Simulation summary

Formula & Space group & System & Theory & Remark & Result \\
\hline
rhombohedral ThSrN₂ & No. 166 & - & r²SCAN & - & magnetic moment 0.00 μB/atom \\
ZrPt2Si2 & I4/mmm & (103) surface & r²SCAN & - & work function 4.42 eV \\
rhombohedral Ir₃S₈ (32̄1̄2) surface & No. 148 & - & r²SCAN+rVV10 & - & surface energy 1.10 J/m2 \\
MoAs2O7 & P21/c & scheme: MBD-FI, parts: layers & HSE06+TS (on r²SCAN+D4's structures) & - & exfoliation energy in HSE06+TS 21.3 meV/Å² \\
orthorhombic Ni₂Y₃Ge₃ (010) surface & No. 63 & - & the study of adsorption in HSE06+D4 (starting from r²SCAN's structures) & - & adsorption energy of O by HSE06+D4 -1.44 eV \\
SrTa2O6 & Pnma & - & r²SCANh & - & formation energy -3.31 eV/atom \\
orthorhombic GaLaOS₂ (111) surface & No. 57 & - & r²SCAN & - & ionization potential 5.82 eV \\
Ba5In2O2 & C2/m & (010) surface & r²SCAN & on (010), next to Ba and In & barrier to splitting adsorbed N2 in r2SCAN 1.77 eV; barrier to splitting gaseous N2 in r2SCAN 1.09 eV; energy of N2's fragments side by side in r2SCAN -0.14 eV; transition-state energy for splitting N2 in r2SCAN 1.092 eV \\
monoclinic Rh₁₅Mn₁₆MoSi₁₆ & No. 8 & - & r²SCAN & - & volume 13.9 Å³/atom \\
rhombohedral Ga₃Co₂Fe₃ (112̄0) surface & No. 160 & - & r²SCAN & - & surface energy 1.48 J/m2 \\
Sr3Al2P4 & C2/c & - & HSE06 with spin-orbit coupling & - & excess of the least direct gap over the band gap by HSE06 with spin-orbit coupling 0.00 eV; narrowing of HSE06's band gap by spin-orbit coupling 0.00 eV \\
SrLa7Cu4Sn4O24 & Pm & (10-1) surface & r²SCAN & - & surface energy 1.14 J/m2 \\
orthorhombic In₅As₃S₃ & No. 25 & - & r²SCAN+rVV10 & - & volume 28.0 Å³/atom \\
monoclinic AlZn₃Cu₆ & No. 11 & - & r²SCAN & - & bulk modulus 140 GPa \\
tetragonal Er₂TeO₆ & No. 136 & - & HSE06 & 4f levels left out & calculated band gap 4.80 eV \\
monoclinic ZrSc₃O & No. 8 & - & r²SCAN+rVV10 & - & magnetic moment 0.00 μB/atom \\
tetragonal Pt₆MnTa & No. 123 & - & r²SCAN & - & bulk modulus 249 GPa \\
tetragonal ordered Cd₀.₂Zn₀.₈Se & No. 119 & - & DD-r²SCANH with spin-orbit coupling & - & excess of the least direct gap over the band gap by DD-r2SCANH 0.00 eV \\
tetragonal Zn₁₂Mg₃GeTe₁₆ & No. 119 & - & HSEsol & - & magnetic moment 0.00 μB/atom \\
trigonal InPt₂Te₃ & No. 164 & - & r²SCAN+rVV10 & - & density 9.91 g/cm³; energy above competing phases 1 meV/atom; cohesive energy 4.22 eV/atom; states at Fermi level 0.26 per eV per atom \\
tetragonal BeCN₂ & No. 119 & - & an optimally tuned hybrid (PBE-based) & - & calculated excess of the least direct gap over the band gap, by the optimally tuned hybrid 0.53 eV; tuned share of exact exchange at short range 33.8 %; spread of the Wannier function that it's tuned on 1.14 Å² \\
Hf3BTe3 & P21/m & (001) surface & r²SCAN & - & surface energy 0.14 J/m2 \\
Sb2TeS2 & Pnma & - & r²SCAN+rVV10 & - & binding energy of a hydrogen-like acceptor 2.2 meV; orbital radius of a hydrogen-like acceptor 38.2 Å; binding energy of a hydrogen-like donor 1.4 meV; orbital radius of a hydrogen-like donor 66.5 Å; static permittivity that screens a point charge 91.8 \\
tetragonal Ni₄Fe & No. 87 & - & r²SCAN & - & shear modulus 94 GPa; Young's modulus 246 GPa \\
Cr7(PO4)6 & P-1 & - & HSE06 & - & calculated least direct gap 2.19 eV \\
triclinic Zr₂₆Hf₂₇CaN₅₄ & No. 2 & - & r²SCAN & - & density 10.35 g/cm³; energy above competing phases 48 meV/atom; cohesive energy 7.29 eV/atom; states at Fermi level 0.30 per eV per atom \\
tetragonal Pt₁₂Si₅ & No. 85 & - & r²SCAN & - & shear modulus 46 GPa; Young's modulus 129 GPa \\
NdCd & Pm-3m & (111) surface & r²SCAN & - & work function 3.08 eV \\
orthorhombic Cu₂TlO₂ & No. 74 & - & r²SCAN & - & calculated band gap 0.90 eV \\
CuMg2InS4 & I-42m & (102) surface & r²SCAN & on (102), C next to In, H to S & barrier to splitting adsorbed CH4 in r2SCAN 1.74 eV; barrier to splitting gaseous CH4 in r2SCAN 1.507 eV; energy of CH4's fragments side by side in r2SCAN 0.32 eV; transition-state energy for splitting CH4 in r2SCAN 1.51 eV \\
tetragonal TaTiFeO₆ (110) surface & No. 102 & - & r²SCAN+U & - & adsorption energy of H on an anion -1.63 eV \\
orthorhombic MnLiO₂ & No. 59 & - & HSE06 (on a learned potential's structures, which DFT didn't relax again where its forces were small, with any size correction from that potential's own relaxations, and in HSE06's lattice) & - & migration barrier for interstitial Cu along the easiest path, by HSE06 0.101 eV \\